Calculated properties

crystal & space group & system & theory & remark & result \\
\hline
elementary step CH$_2$CHCO* + O* → CHCHCO* + OH* on Rh(111) & - & - & harmonic transition-state theory on optB88-vdW//rev-vdW-DF2 & the same calculation in rev-vdW-DF2 missed its lab check on barriers & log10 of the forward rate constant in site⁻¹ s⁻¹ at 200 °C and unit coverages -1.2; log10 of the forward rate constant in site⁻¹ s⁻¹ at 300 °C and unit coverages 1.4; log10 of the forward rate constant in site⁻¹ s⁻¹ at 400 °C and unit coverages 3.2; log₁₀(k_−1/s⁻¹), reverse step, per site with θ = 1 for each reacting adsorbate, T = 300 °C 3.7 \\
amorphous phase of InGaZnO$_4$ (270 K/ps quench) & - & Zn atom (bonded to 4 O at 1.94 to 2.03 Å), melt-quench model no. 7, without defects & HSE06 on r²SCAN geometries & such values missed their lab check; a learned potential made the glass & C_Q(⁶⁷Zn) 27.4 MHz \\
reaction CH2C* → CH2* + C* on Si-terminated hexagonal MoSi2(10-11) & - & - & optB88-vdW//rev-vdW-DF2 & not checked against measurements & surface reaction energy ΔE, each adsorbate in its own cell 0.08 eV \\
the gas-phase ligand exchange SiF4 + Al(C2H5)3 → SiF3CH2CH3 + Al(C2H5)2F & - & - & ωB97M-V//ωB97X-D3(BJ) & not checked against measurements & enthalpic barrier at 298 K from infinitely separated reactants along the singlet reaction path 23.8 kJ/mol \\
bilayer of WSSe (Se-W-S from the bottom) on MoSSe (Se-Mo-S from the bottom) in AbA BaB stacking & - & stacking order: bottom → top, anions: uppercase, in-plane lattices: strained to match & r²SCAN+rVV10 & not checked against measurements & valence band maximum at the Γ point with respect to the top-surface vacuum level -5.918 eV; projected weight of the highest-energy valence band state on layer 1 from the bottom 14 %; projected weight of the highest-energy valence band state on layer 2 from the bottom 86 %; CBM energy at the K point referenced to the top-surface vacuum level -5.181 eV; layer-projected weight of the conduction band minimum (CBM) on layer 1 from the bottom 100 %; layer-projected weight of the conduction band minimum (CBM) on layer 2 from the bottom 0.00 % \\
methylated amorphous SiO$_2$ with 2.8 Si-CH$_3$/nm² and 1.4 OH/nm² (model of SiOCH) & - & reaction O-H* + Hf(NEtMe)4 → O-Hf(NEtMe)3* + HNEtMe (Hf(NEtMe)4 = tetrakis(ethylmethylamido)hafnium), lateral cell area 1.45 nm², under 10 Pa of gas & transition-state theory on r²SCAN+rVV10 & this method missed its lab check on sticking probabilities; an upper limit; no saddle was found; one patch of a glass that a learned potential made; the slab may have a lower form & log₁₀ of the net reaction rate per surface site (s⁻¹) at 150 °C, side reactions ignored 4.1; log₁₀ of the net reaction rate per surface site (s⁻¹) at 250 °C, side reactions ignored 4.1; log₁₀ of the net reaction rate per surface site (s⁻¹) at 350 °C, side reactions ignored 4.0; log₁₀ of the net reaction rate per surface site (s⁻¹) at 450 °C, side reactions ignored 4.0 \\
gaseous Ga(py)Cl2H & - & from the crystal with space group P-1, 4 formula units per primitive cell & rev-vdW-DF2 & - & dipole moment magnitude 8.50 D; mean Ga-Cl bond length 2.190 angstrom; mean Ga-N bond length 2.083 angstrom \\
phosphosilicate glass with one P to eight Si (modelled as Si32P4O74) & - & one H2O molecule, at one cell's bottleneck, in a ring of 6 Si, 1 P and 7 O atoms, centred 2.32 Å from the nearest atom of the undisturbed glass, closest contact H to O 2.05 Å, at the transition state & r²SCAN+rVV10 & the glass is a bond-switching model; one of the path's saddles is unconfirmed, so the barrier may be too low & total Bader charge of the molecule 0.01 e; largest bond distance within the molecule 0.967 angstrom; max. atomic displ. (host atoms) 0.42 angstrom; strain energy of the glass network 0.26 eV \\
antipolar o-phase of HfO$_2$ with space group P 2_1/b 2_1/c 2_1/a (Pbca) & - & relaxed lattice, no epitaxial constraint & DFT (LDA) & not checked against measurements & relative energy with respect to the ferroelectric Pca2_1 phase -18.6 meV per formula unit \\
ordered inverse spinel Zn$_2$SnO$_4$ & P4$_1$22 & interstitial K & DD-RSH-CAM & a lower state may be missing; this method missed its lab check & max. stable charge state q 1 e; minimum stable charge q$_{min}$ 0.00 e \\
MgCu2-type Al$_2$Ca & - & - & DFT-r2SCAN & not checked against measurements & electron-phonon interaction constant lambda 0.338; transport electron-phonon coupling constant λ$_{tr}$ 0.331; logarithmic mean phonon energy, ω$_{log}$ 24.6 meV \\
the reaction Ti(NH3)Cp2* → TiCp2* + NH3* on N/Ti-terminated TiN(100) & - & - & r²SCAN+rVV10//rev-vdW-DF2 & this method puts whole depositions too far uphill & surface reaction energy ΔE, each adsorbate in its own cell -0.08 eV \\
clean silicon (001) surface with a 2×1 reconstruction & - & reaction SiH2Cl2(g) → SiHCl2* + H* (dissociative adsorption) at neighbouring atoms of two dimers in one row (bare Si and bare Si), lateral cell area of 2.36 nm² & transition-state theory on RPBE//r²SCAN+rVV10 & r2SCAN+rVV10 missed its lab check on barriers; the path was followed in a higher electronic state & log10(rate/s⁻¹) per free site from the gas at 1 Torr, 400 °C -2.3; log10(rate/s⁻¹) per free site from the gas at 1 Torr, 600 °C -1.4; log10(rate/s⁻¹) per free site from the gas at 1 Torr, 800 °C -0.8; log10(rate/s⁻¹) per free site from the gas at 1 Torr, 1000 °C -0.4 \\
lanthanum-doped Hf$_{0.5}$Zr$_{0.5}$O$_2$, monoclinic P21/c polymorph, 6.25% cation-site substitution, 1.56% of O sites vacant as compensation & - & -3% biaxial strain relative to the polar phase's (001) plane, lowest-energy orientation for this phase, one Hf$_{15}$Zr$_{15}$La$_2$O$_{63}$ SQS cell & r²SCAN+rVV10 & not checked against measurements & shortest edge length of the pseudo-cubic unit cell 4.914 angstrom; intermediate pseudo-cubic cell parameter 5.123 angstrom; long-axis lattice parameter of the pseudocubic cell 5.396 angstrom \\
second TS in the aqueous Si-N bond-breaking reaction between HF and the Si(NH$_2$)$_3$-N(CH$_3$)SiH$_3$ cluster model of SiCN & - & 3 further explicit waters, etchant at 1 mol/L, associative path; at this point: H transfer & ωB97M-V/SMD//B3LYP-D4 & - & Si–N(leaving group) Wiberg bond index 0.55; central Si atomic charge (IAO) 1.76 e; IAO atomic charge on the departing N atom -0.87 e \\
amorphous GaZnO_x (Ga/Zn = 1/1) & - & O atom (bonded to 2 Ga and 1 Zn; 3.07 Å from the defect) at interstitial H (charge +1; as a hydroxyl; nearest metals Ga at 2.2 Å, Zn at 2.4 Å, Zn at 2.5 Å, Zn at 2.6 Å and Ga at 2.7 Å) & LAK on r²SCAN geometries & such values missed their lab check; a learned potential made the glass & ¹⁷O NMR quadrupolar coupling parameter C_Q 4.95 MHz \\